Relaxed structures from a DFT study of Ag on Zn's site next to interstitial H in ZnS (F-43m)

They can include metastable forms and reference structures, such as a clean host or a free molecule. Learned potentials proposed many of the starting structures, and made any amorphous part.

A periodic cell (AgHS128Zn127, charge +1, net moment 1 μB), relaxed in DD-r2SCAN (18.4% exact exchange):
257
Lattice="-10.7864 10.7864 10.7864 10.7864 -10.7864 10.7864 10.7864 10.7864 -10.7864" pbc="T T T"
Zn 10.811 8.075 -8.078
Zn 8.108 10.753 -8.107
S 9.426 12.132 -6.762
S 6.744 9.439 -6.744
Zn 10.785 5.394 -5.392
Zn 8.1 8.084 -5.384
Zn 5.389 10.783 -5.385
Zn 10.783 10.787 -5.401
Zn 8.085 13.48 -5.4
S 14.807 4.099 -4.088
S 12.122 6.758 -4.052
S 9.433 9.448 -4.05
S 6.739 12.134 -4.053
S 4.053 14.827 -4.05
S 4.04 4.032 -4.03
S 9.427 4.052 -4.049
S 6.737 6.744 -4.049
Zn 16.166 2.793 -2.759
Zn 5.395 2.69 -2.687
Zn 10.766 2.709 -2.697
Zn 2.699 5.393 -2.69
Zn 8.083 5.398 -2.695
Zn 13.466 5.418 -2.701
Zn 5.392 8.09 -2.693
Zn 10.779 8.101 -2.697
Zn 2.695 10.786 -2.693
Zn 8.085 10.789 -2.696
Zn 5.394 13.479 -2.696
Zn 2.707 16.173 -2.697
S 14.672 1.559 -1.432
S 12.078 4.101 -1.358
S 9.414 6.767 -1.354
S 6.734 9.445 -1.351
S 4.05 12.128 -1.351
S 1.372 14.809 -1.354
S 4.044 1.346 -1.344
S 9.432 1.351 -1.348
S 1.352 4.047 -1.343
S 6.738 4.049 -1.347
S 4.045 6.745 -1.347
S 1.35 9.439 -1.347
S 9.433 12.135 -1.35
S 6.74 14.827 -1.35
Zn 10.761 0.002 0.005
Zn 2.703 2.7 0.003
Zn 8.082 2.701 0
Zn 13.384 2.805 0.043
Zn 0.015 5.409 -0.004
Zn 5.392 5.398 0.003
Zn 10.746 5.434 0.007
Zn 2.7 8.094 0.002
Zn 8.074 8.104 0.006
Zn 0.003 10.786 0.003
Zn 5.39 10.784 0.005
Zn 10.78 10.788 0.001
Zn 2.71 13.469 0.006
Zn 8.078 13.472 0
Zn 0.04 16.14 0.007
Zn 5.393 16.174 0.001
H 15.425 -0.755 0.818
S 1.352 1.35 1.348
S 6.739 1.349 1.347
S 17.565 1.386 1.347
S 9.425 4.054 1.348
S 14.818 4.073 1.349
S 12.126 6.752 1.348
S -1.341 14.82 1.348
S 1.358 17.52 1.347
S -1.321 20.213 1.349
S 12.11 1.361 1.354
S 4.045 4.05 1.353
S -1.334 4.061 1.351
S 1.354 6.748 1.355
S 6.735 6.748 1.353
S -1.345 9.44 1.353
S 4.044 9.439 1.355
S 9.431 9.443 1.353
S 1.354 12.129 1.353
S 6.735 12.13 1.355
S 4.049 14.826 1.353
S 14.631 -1.548 1.558
Zn 5.395 -2.689 2.688
Zn 2.703 0.001 2.694
Zn 8.08 0.002 2.698
Zn 0.009 2.698 2.694
Zn 5.391 2.696 2.695
Zn 10.756 2.715 2.71
Zn 16.145 2.716 2.679
Zn 2.699 5.397 2.701
Zn 8.079 5.398 2.698
Zn 13.467 5.419 2.709
Zn 0.003 8.093 2.701
Zn 5.39 8.093 2.704
Zn 10.782 8.098 2.698
Zn 2.699 10.784 2.704
Zn 8.085 10.787 2.703
Zn 0.004 13.474 2.698
Zn 5.392 13.48 2.703
Zn -2.68 16.151 2.71
Zn 2.704 16.176 2.698
Zn 13.366 0.07 2.803
S 4.041 -4.028 4.032
S 1.351 -1.342 4.044
S 6.739 -1.347 4.045
S 4.045 1.349 4.045
S 9.429 1.347 4.048
S 14.831 1.352 4.042
S 1.347 4.046 4.046
S 6.739 4.043 4.046
S 12.133 4.045 4.042
S 17.524 4.033 4.024
S -1.348 6.742 4.046
S 9.441 6.736 4.04
S -4.045 9.44 4.045
S -1.351 12.134 4.045
S -4.048 14.823 4.048
S 1.342 14.835 4.04
S -1.349 17.528 4.042
S 9.425 -4.054 4.053
S 12.092 -1.368 4.08
S 4.044 6.746 4.057
S 1.352 9.438 4.057
S 6.739 9.439 4.057
S 4.045 12.133 4.057
S 9.433 12.133 4.053
S 6.738 14.827 4.053
Zn 5.399 -5.361 5.367
Zn 10.781 -5.397 5.397
Zn 2.698 -2.689 5.393
Zn 8.084 -2.692 5.395
Zn 13.473 -2.706 5.418
Zn 5.392 0.001 5.394
Zn 10.755 0.005 5.421
Zn 2.695 2.693 5.391
Zn 8.082 2.695 5.397
Zn 13.476 2.708 5.402
Zn -0.001 5.393 5.393
Zn 5.389 5.384 5.389
Zn 10.786 5.393 5.394
Zn 16.179 5.39 5.385
Zn -2.701 8.09 5.391
Zn 2.699 8.093 5.404
Zn 8.096 8.083 5.382
Zn -5.393 10.786 5.394
Zn -0.01 10.784 5.388
Zn 5.4 10.794 5.401
Zn -2.699 13.476 5.397
Zn 2.689 13.491 5.382
Zn -5.389 16.149 5.421
S 9.436 -6.743 6.749
S 6.739 -4.038 6.743
S 14.828 -1.35 6.739
S 4.042 -1.344 6.742
S 1.34 1.349 6.734
S 6.738 1.348 6.745
S 12.136 1.345 6.738
S -1.354 4.041 6.732
S 4.044 4.042 6.742
S 9.444 4.035 6.737
S -4.045 6.735 6.734
S 1.348 6.743 6.748
S 6.755 6.727 6.736
S 12.15 6.73 6.734
S -6.738 9.437 6.742
S -1.353 9.438 6.742
S 9.491 9.416 6.698
S -4.047 12.133 6.745
S 1.332 12.15 6.736
S 12.126 -4.053 6.752
S 9.425 -1.352 6.756
S 4.054 9.448 6.77
S 6.74 12.135 6.771
Zn 8.184 10.774 8.027
Zn 10.802 -8.081 8.085
Zn 8.097 -5.376 8.085
Zn 5.39 -2.689 8.09
Zn 10.785 -2.693 8.097
Zn 2.69 0.001 8.087
Zn 8.082 0.003 8.099
Zn -0.007 2.692 8.085
Zn 5.39 2.691 8.091
Zn 10.79 2.691 8.092
Zn -2.703 5.387 8.085
Zn 2.69 5.379 8.082
Zn 8.101 5.374 8.089
Zn -5.393 8.084 8.087
Zn -0.016 8.085 8.082
Zn 5.396 8.06 8.071
Zn 10.81 8.074 8.086
Zn -8.083 10.785 8.09
Zn -2.703 10.784 8.091
Zn 2.665 10.79 8.071
S 6.742 -6.726 9.434
S 4.038 -4.038 9.435
S 9.439 -4.04 9.444
S 1.342 -1.343 9.437
S 6.738 -1.348 9.443
S 4.039 1.348 9.436
S 9.441 1.346 9.439
S 1.342 4.041 9.435
S 6.743 4.04 9.438
S -6.737 6.736 9.437
S -1.353 6.737 9.435
S 4.052 6.734 9.44
S 9.492 6.686 9.428
S 6.951 9.281 9.355
S -9.432 9.432 9.435
S -4.046 9.433 9.436
S 1.34 9.446 9.44
Ag 5.736 11.131 10.154
Zn 2.594 7.988 10.719
Zn 8.134 -8.045 10.765
Zn 5.392 -5.371 10.78
Zn 2.69 -2.688 10.785
Zn 8.092 -2.689 10.789
Zn 5.39 0.002 10.784
Zn 2.688 2.689 10.784
Zn 8.093 2.69 10.787
Zn -0.031 5.363 10.78
Zn 5.394 5.369 10.791
Zn 8.196 7.993 10.83
Zn -8.083 8.085 10.785
Zn -2.705 8.083 10.784
Zn -10.766 10.787 10.78
Zn -5.392 10.785 10.784
S 6.742 -4.04 12.134
S 4.046 -1.347 12.13
S 1.343 1.348 12.136
S 6.741 1.347 12.133
S -1.364 4.031 12.139
S 4.04 4.037 12.135
S -4.046 6.737 12.136
S 1.312 6.706 12.15
S 6.753 6.718 12.14
S -6.742 9.441 12.13
S -1.357 9.434 12.135
Zn 8.09 -5.383 13.481
Zn 5.393 -2.689 13.481
Zn 2.703 0.003 13.474
Zn 8.088 -0.001 13.481
Zn -0.009 2.689 13.485
Zn 5.394 2.688 13.484
Zn -2.705 5.386 13.485
Zn 2.685 5.362 13.489
Zn -0.033 8.08 13.489
Zn 5.462 7.973 13.59
S 4.05 -4.041 14.83
S 1.364 -1.351 14.819
S 4.045 1.347 14.831
S 1.338 4.033 14.84
S 4.024 6.699 14.867
Zn 2.703 -2.694 16.18
Zn 0.031 0.007 16.154
Zn -2.697 2.697 16.187
Zn 2.7 2.692 16.182
S 1.354 1.347 17.529
S -1.334 1.35 20.22

A periodic cell (AgHS128Zn127), relaxed in DD-r2SCAN (18.4% exact exchange):
257
Lattice="-10.7864 10.7864 10.7864 10.7864 -10.7864 10.7864 10.7864 10.7864 -10.7864" pbc="T T T"
S 9.437 9.437 -9.438
Zn 10.787 8.091 -8.089
Zn 8.094 10.787 -8.086
S 9.438 6.742 -6.741
S 14.816 6.741 -6.727
S 6.751 9.441 -6.731
Zn 5.392 5.394 -5.39
Zn 10.784 5.393 -5.393
Zn 8.097 8.089 -5.385
Zn 13.474 8.094 -5.385
Zn 5.396 10.787 -5.388
S 14.831 4.046 -4.044
S 6.741 6.742 -4.044
S 12.129 6.74 -4.042
S 4.044 9.437 -4.045
S 9.44 9.442 -4.043
S 6.742 12.135 -4.045
S 4.045 14.832 -4.045
Zn 5.371 2.716 -2.695
Zn 10.785 2.702 -2.697
Zn 16.202 2.719 -2.702
Zn 8.089 5.393 -2.698
Zn 13.483 5.396 -2.698
Zn 5.393 8.091 -2.695
Zn 10.785 8.092 -2.697
Zn 8.09 10.791 -2.695
Zn 5.373 13.463 -2.699
Zn 2.701 16.181 -2.695
S 9.424 1.358 -1.352
S 6.737 4.05 -1.351
S 9.441 6.74 -1.353
S 6.743 9.44 -1.351
S 1.349 14.833 -1.351
S 4.041 1.35 -1.348
S 14.86 1.378 -1.336
S 1.345 4.047 -1.346
S 12.134 4.046 -1.348
S 4.042 6.745 -1.347
S 1.344 9.434 -1.345
S 4.031 12.122 -1.348
S 6.702 14.792 -1.335
Zn 5.386 0.001 0.001
Zn 16.2 0.004 0.005
Zn 2.693 2.696 -0.001
Zn 8.077 2.708 0.003
Zn 13.487 2.718 0.005
Zn 0 5.394 0.005
Zn 5.392 5.397 -0.002
Zn 10.785 5.396 0.001
Zn 2.694 8.089 0.005
Zn 8.097 8.094 -0.008
Zn 13.474 8.09 -0.008
Zn -0.001 10.784 0.005
Zn 5.391 10.785 -0.002
Zn 2.695 13.482 -0.002
Zn 8.084 13.476 0.008
Zn 5.386 16.174 0.008
Zn 10.709 0.091 0.091
S 1.348 1.335 1.336
S 6.741 1.347 1.348
S -1.35 4.046 1.349
S 4.05 4.04 1.34
S 9.438 4.046 1.348
S 6.755 6.741 1.334
S 12.133 6.741 1.348
S 4.046 9.438 1.345
S 9.441 9.439 1.346
S 1.348 12.137 1.345
S 1.348 17.531 1.346
S 9.424 -1.352 1.358
S 4.041 -1.348 1.351
S 14.86 -1.337 1.378
S 12.146 1.378 1.378
S 17.534 1.354 1.354
S 14.836 4.052 1.354
S 1.348 6.741 1.353
S -1.35 9.438 1.353
S 6.736 12.126 1.354
S 4.035 14.826 1.354
Zn 5.371 -2.695 2.716
Zn 10.785 -2.698 2.702
Zn 16.202 -2.702 2.72
Zn 2.693 -0.001 2.696
Zn 8.077 0.003 2.708
Zn 13.487 0.004 2.718
Zn -0.003 2.677 2.677
Zn 5.393 2.695 2.696
Zn 10.78 2.719 2.72
Zn 16.185 2.702 2.703
Zn -2.692 5.399 2.703
Zn 2.704 5.388 2.69
Zn 8.09 5.396 2.696
Zn 13.483 5.398 2.7
Zn -0.004 8.086 2.704
Zn 5.412 8.091 2.675
Zn 10.787 8.091 2.697
Zn 2.697 10.787 2.691
Zn 8.093 10.785 2.696
Zn 0.001 13.502 2.675
Zn 5.391 13.482 2.697
Zn -2.695 16.181 2.696
Zn 2.694 16.184 2.696
S 14.83 -4.044 4.047
S 1.345 -1.347 4.047
S 12.134 -1.349 4.046
S -1.35 1.349 4.046
S 4.05 1.339 4.04
S 9.438 1.348 4.047
S -4.043 4.048 4.048
S 1.361 4.006 4.006
S 6.749 4.04 4.04
S 4.081 6.734 4.008
S 9.438 6.742 4.046
S 1.352 9.442 4.039
S 6.746 9.435 4.041
S 4.043 12.134 4.045
S -1.357 12.172 4.008
S 1.345 14.837 4.041
S 6.737 -1.351 4.051
S 14.836 1.354 4.052
S 12.137 4.055 4.056
S -1.349 6.742 4.055
S 9.437 12.12 4.06
S 6.736 14.826 4.054
Zn 2.723 8.08 5.346
Zn -0.01 10.813 5.346
Zn 5.392 -5.391 5.395
Zn 10.784 -5.393 5.393
Zn 8.089 -2.698 5.393
Zn 13.483 -2.698 5.396
Zn 0 0.005 5.395
Zn 5.392 -0.002 5.397
Zn 10.784 0 5.396
Zn -2.692 2.703 5.399
Zn 2.704 2.69 5.388
Zn 8.09 2.696 5.396
Zn 13.483 2.7 5.399
Zn -5.387 5.399 5.399
Zn 0.033 5.358 5.358
Zn 5.396 5.386 5.386
Zn 10.785 5.401 5.401
Zn -2.732 8.124 5.358
Zn 8.089 8.088 5.393
Zn 5.404 10.789 5.382
Zn 10.79 10.778 5.401
Zn -2.705 13.486 5.386
Zn 2.699 13.494 5.382
S 1.497 6.624 6.625
S -1.466 9.588 6.625
S 9.438 -6.741 6.743
S 14.816 -6.727 6.741
S 6.741 -4.044 6.743
S 12.129 -4.042 6.74
S 9.44 -1.353 6.74
S 4.042 -1.348 6.745
S 6.755 1.334 6.741
S 12.133 1.348 6.741
S 1.348 1.352 6.741
S 4.081 4.008 6.734
S 9.438 4.045 6.743
S -1.349 4.054 6.742
S -4.036 6.742 6.742
S 6.739 6.739 6.74
S 12.138 6.744 6.744
S -6.738 9.438 6.741
S 4.054 9.434 6.729
S 9.436 9.434 6.745
S 1.344 12.144 6.729
S 6.742 12.135 6.743
S -4.082 12.172 6.734
S -1.351 14.829 6.74
Ag -0.43 7.66 7.661
Zn 2.787 10.877 8.013
Zn 10.787 -8.09 8.091
Zn 8.097 -5.386 8.089
Zn 13.474 -5.385 8.094
Zn 5.393 -2.695 8.091
Zn 10.785 -2.698 8.093
Zn 2.694 0.004 8.089
Zn 8.097 -0.009 8.094
Zn 13.474 -0.008 8.09
Zn -0.004 2.704 8.087
Zn 5.412 2.675 8.091
Zn 10.787 2.697 8.091
Zn 2.723 5.346 8.081
Zn -2.732 5.358 8.124
Zn 8.089 5.393 8.088
Zn -5.387 8.086 8.087
Zn 5.398 8.089 8.089
Zn 10.788 8.089 8.089
Zn -8.086 10.784 8.089
Zn -2.744 10.813 8.081
Zn 8.092 10.787 8.089
H 0.756 8.846 8.846
S 9.437 -9.439 9.438
S 6.751 -6.731 9.441
S 4.044 -4.046 9.438
S 9.44 -4.043 9.442
S 6.743 -1.351 9.44
S 1.344 -1.345 9.434
S 4.046 1.345 9.438
S 9.441 1.346 9.439
S -1.35 1.352 9.439
S 1.352 4.038 9.442
S 6.746 4.041 9.436
S -6.738 6.741 9.439
S 4.054 6.728 9.434
S 9.436 6.745 9.434
S -9.436 9.434 9.434
S -4.052 9.442 9.442
S 6.742 9.438 9.438
S -1.466 6.624 9.588
S 1.537 9.627 9.627
Zn 8.094 -8.086 10.787
Zn 5.396 -5.388 10.787
Zn 8.09 -2.696 10.791
Zn -0.001 0.004 10.784
Zn 5.391 -0.002 10.785
Zn 2.697 2.69 10.787
Zn 8.093 2.696 10.785
Zn -0.01 5.346 10.813
Zn 5.404 5.381 10.79
Zn 10.79 5.401 10.778
Zn -8.086 8.089 10.784
Zn -2.744 8.08 10.813
Zn 8.092 8.089 10.787
Zn 10.786 10.778 10.778
Zn 2.787 8.013 10.877
S 6.742 -4.046 12.136
S 4.031 -1.348 12.122
S 1.348 1.345 12.137
S 6.736 1.354 12.126
S 4.043 4.045 12.134
S 9.437 4.059 12.121
S 1.344 6.728 12.145
S 6.742 6.743 12.135
S -1.357 4.008 12.172
S -4.082 6.734 12.172
Zn 5.373 -2.699 13.464
Zn 2.694 -0.002 13.482
Zn 8.084 0.008 13.477
Zn 0.001 2.675 13.503
Zn 5.391 2.697 13.482
Zn -2.705 5.386 13.486
Zn 2.699 5.381 13.495
S 4.045 -4.046 14.832
S 1.349 -1.351 14.833
S 6.702 -1.335 14.792
S 4.035 1.354 14.827
S 1.345 4.041 14.837
S 6.736 4.053 14.826
S -1.351 6.739 14.829
Zn 2.701 -2.696 16.181
Zn 5.386 0.008 16.174
Zn -2.695 2.696 16.181
Zn 2.694 2.696 16.184
S 1.348 1.346 17.532

A periodic cell (AgHS128Zn127, charge -2), relaxed in DD-r2SCAN (18.4% exact exchange):
257
Lattice="-10.7864 10.7864 10.7864 10.7864 -10.7864 10.7864 10.7864 10.7864 -10.7864" pbc="T T T"
S 9.44 9.444 -9.438
Zn 10.793 8.096 -8.094
Zn 8.086 10.782 -8.085
S 6.743 9.432 -6.737
Zn 5.397 5.39 -5.379
Zn 10.781 5.403 -5.404
Zn 8.088 8.081 -5.386
Zn 5.399 10.781 -5.381
Zn 8.089 13.477 -5.402
S 9.432 4.074 -4.072
S 9.438 9.444 -4.051
S 4.058 4.038 -4.034
S 6.751 6.734 -4.038
S 12.129 6.741 -4.046
S 4.053 9.429 -4.037
S 6.749 12.134 -4.039
S 4.047 14.83 -4.044
Zn 8.056 5.346 -2.653
Zn 2.71 5.391 -2.695
Zn 13.479 5.39 -2.696
Zn 5.398 8.074 -2.693
Zn 10.78 8.09 -2.701
Zn 2.712 10.781 -2.686
Zn 8.093 10.784 -2.691
Zn 5.392 13.483 -2.698
Zn 5.444 2.727 -2.64
S 12.137 4.048 -1.356
S 9.433 6.754 -1.366
S 6.739 14.829 -1.352
S 4.04 17.524 -1.353
S 1.348 4.045 -1.35
S 6.809 3.991 -1.289
S 17.528 4.028 -1.334
S 4.056 6.732 -1.341
S 1.354 9.432 -1.345
S 6.744 9.436 -1.347
S 12.118 9.439 -1.334
S 4.057 12.133 -1.339
S 1.348 14.832 -1.347
Zn 0.011 0.003 0.003
Zn 16.163 -0.001 0.004
Zn 2.715 2.698 -0.001
Zn 13.517 2.71 -0.016
Zn 18.875 2.684 0.011
Zn 5.439 5.338 -0.031
Zn 0.005 5.391 -0.001
Zn 10.799 5.428 -0.016
Zn 2.706 8.079 -0.004
Zn 8.088 8.074 0.004
Zn 5.402 10.782 0.004
Zn 10.774 10.786 0.011
Zn 2.694 13.479 -0.004
Zn 5.39 16.18 0.001
Zn 2.696 18.874 0.001
Zn 10.469 0.306 0.298
Zn 8.396 2.38 0.298
S 6.57 1.401 1.295
H 9.492 1.403 1.253
S -1.345 4.039 1.348
S 4.01 4.086 1.346
S 1.336 6.754 1.347
S 6.721 6.753 1.348
S 4.041 9.442 1.347
S 1.343 12.132 1.344
S 6.747 12.137 1.348
S 4.038 14.823 1.344
S 1.34 17.521 1.344
S 1.356 1.349 1.35
S 17.524 1.342 1.355
S 12.271 1.384 1.378
S 14.851 4.066 1.35
S 9.474 4.182 1.378
S 12.155 6.762 1.35
S 9.431 9.435 1.355
Zn 10.737 2.648 2.635
Zn 2.721 0 2.697
Zn 13.511 -0.015 2.712
Zn 0.012 2.697 2.698
Zn 5.366 2.717 2.682
Zn 16.168 2.694 2.699
Zn 2.684 5.412 2.698
Zn 8.074 5.422 2.712
Zn 13.475 5.386 2.706
Zn -0.005 8.099 2.697
Zn 5.385 8.088 2.697
Zn 10.783 8.079 2.699
Zn -2.699 10.784 2.699
Zn 2.693 10.786 2.695
Zn 8.084 10.783 2.701
Zn -0.011 13.472 2.697
Zn 5.399 13.49 2.693
Zn -2.697 16.176 2.695
Zn 2.676 16.159 2.693
Ag 8.017 -0.073 2.774
S 1.353 -1.347 4.044
S -1.345 1.346 4.039
S 12.141 4.052 4.041
S -1.348 6.734 4.034
S 1.347 9.44 4.043
S 6.734 9.441 4.05
S -1.355 12.129 4.047
S 4.054 12.134 4.031
S -4.044 14.831 4.043
S 1.334 14.818 4.041
S -1.349 17.537 4.031
S 4.003 17.487 4.049
S 9.444 -4.057 4.064
S 14.839 -4.052 4.054
S 12.142 -1.354 4.05
S 14.85 1.348 4.07
S 4.032 1.356 4.064
S 1.343 4.054 4.052
S 6.735 4.053 4.05
S 4.037 6.75 4.054
S 9.437 6.761 4.07
S 6.593 -1.496 4.196
S 9.517 1.428 4.158
Zn 5.388 -5.389 5.397
Zn 10.788 -5.395 5.398
Zn 2.7 -2.701 5.397
Zn 8.074 -2.721 5.415
Zn 13.479 -2.694 5.39
Zn 0.006 0 5.389
Zn 5.368 -0.015 5.415
Zn 10.796 0.022 5.398
Zn 2.694 2.698 5.398
Zn 8.111 2.707 5.398
Zn 13.466 2.705 5.384
Zn 0.003 5.406 5.404
Zn 5.395 5.39 5.389
Zn 10.794 5.377 5.384
Zn 16.174 5.392 5.39
Zn -2.696 8.077 5.385
Zn 2.692 8.094 5.407
Zn 8.084 8.096 5.405
Zn 13.481 8.085 5.39
Zn -0.003 10.784 5.406
Zn 5.384 10.786 5.4
Zn 10.78 10.787 5.385
Zn -2.699 13.481 5.406
Zn 2.706 13.479 5.382
S 12.142 -4.051 6.747
S 9.445 -1.358 6.743
S 1.339 1.352 6.748
S 6.731 1.356 6.743
S -1.349 4.034 6.728
S 4.038 4.053 6.747
S -4.052 6.735 6.733
S 12.133 6.744 6.742
S 6.731 6.751 6.749
S -1.345 9.406 6.716
S 4.037 9.449 6.748
S 9.437 9.447 6.747
S -4.077 12.138 6.716
S 1.377 12.129 6.714
S 6.747 12.136 6.736
S 4.044 14.827 6.741
S 6.737 -4.087 6.783
S 4.002 -1.353 6.783
S 12.168 1.348 6.773
S 9.437 4.079 6.773
S 1.34 6.755 6.752
Zn -2.723 10.761 8.033
Zn 0.02 13.504 8.027
Zn 10.791 -8.092 8.093
Zn 8.092 -5.415 8.11
Zn 5.388 -2.701 8.084
Zn 10.787 -2.697 8.083
Zn 2.674 0.003 8.11
Zn 8.089 0 8.063
Zn -0.003 2.702 8.093
Zn 5.392 2.698 8.083
Zn 10.787 2.698 8.075
Zn -2.696 5.384 8.073
Zn 2.693 5.408 8.092
Zn 8.084 5.41 8.1
Zn 13.482 5.393 8.085
Zn -5.39 8.093 8.092
Zn 0.029 8.141 8.147
Zn 5.377 8.095 8.093
Zn 10.786 8.09 8.088
Zn 2.648 10.754 8.133
Zn 8.086 10.79 8.095
Zn 5.393 13.478 8.085
S -1.349 12.135 9.228
S 9.44 -9.44 9.443
S 4.044 -4.045 9.441
S 9.442 -4.049 9.441
S 6.742 -1.347 9.43
S 9.436 1.347 9.429
S -1.351 1.351 9.443
S 4.04 1.353 9.441
S 1.348 4.045 9.437
S 6.734 4.051 9.441
S -1.345 6.709 9.399
S 4.034 6.753 9.445
S 9.435 6.754 9.448
S -4.052 9.432 9.426
S 6.738 9.442 9.44
S 12.132 9.436 9.434
S -6.775 12.139 9.399
S 4.057 12.13 9.42
S 1.294 9.507 9.497
Zn 5.401 -5.386 10.786
Zn 2.703 -2.689 10.786
Zn 8.093 -2.691 10.776
Zn 5.398 0.004 10.776
Zn 10.785 -0.001 10.774
Zn -2.695 2.709 10.789
Zn 2.694 2.702 10.786
Zn 8.088 2.696 10.774
Zn 0.001 5.412 10.785
Zn 5.381 5.404 10.782
Zn 10.782 5.391 10.782
Zn -2.685 8.066 10.764
Zn 2.641 8.136 10.756
Zn 8.085 8.099 10.791
Zn -5.418 10.798 10.765
S 6.751 -4.038 12.131
S 4.052 -1.338 12.131
S 9.436 -1.343 12.13
S 6.746 1.346 12.13
S 1.342 1.353 12.134
S 4.057 4.033 12.133
S 9.435 4.04 12.13
S -1.348 4.053 12.137
S -4.063 6.731 12.129
S 1.389 6.707 12.132
S 6.745 6.739 12.133
S -1.296 9.267 12.082
S -6.753 9.42 12.129
S 4.055 9.418 12.134
Zn 8.09 -5.399 13.477
Zn 5.394 -2.695 13.479
Zn 2.691 0.001 13.477
Zn 0 2.709 13.484
Zn 5.402 2.692 13.483
Zn -2.697 5.418 13.483
Zn 2.714 5.382 13.485
Zn -5.415 8.068 13.498
Zn 0.02 8.063 13.469
Zn 5.391 8.082 13.483
S 6.742 -6.743 14.828
S 4.049 -4.04 14.827
S 6.738 -1.351 14.828
S 1.346 -1.347 14.828
S 4.037 1.349 14.82
S -1.351 1.352 14.826
S -4.045 4.05 14.83
S 1.356 4.04 14.838
Zn 5.379 0.001 16.172
Zn -2.697 2.704 16.176
Zn 2.708 2.7 16.191
S 4.038 -1.354 17.519
S 1.337 1.348 17.514
S -1.346 4.036 17.534
Zn 2.687 0.002 18.859
